Crystal, Space group, Case, Method, Electron effective mass m* [m_e]
Mg4SeTe4Zn, "Cm, no. 8", "(001) in-plane biaxial strain of +2.25%, no out-of-plane cell relaxation", DFT-LDA, 0.14